First-principles data

formula & case & theory & remark & lower end of the Si–Si bond-length range [angstrom] & maximum Si–Si bond length [angstrom] & Si–Hf bond length to the adsorbate [angstrom] \\
\hline
Si(100)-p(2×2) (clean, buckled dimers) & surface Si atom (bonded to 3 Si, and to Hf of the adsorbate; 0.2 Å below the adsorbate-free surface's top heavy atom) beside intact adsorbed HfCp(NMe2)3, adsorbed at an areal density of 0.85/nm² & r²SCAN+rVV10 & partly dissociated, with a bond stretched by over 18% & 2.33 & 2.41 & 2.98 \\